Computed values

| compound | symmetry | functional | magnetic moment [μB/atom] |
|---|---|---|---|
| cubic Mn2WV | Fm-3m | DFT (PBE) | 0.00 |
| WF3 | Pm-3m | r2SCAN+U+rVV10 | 0.00 |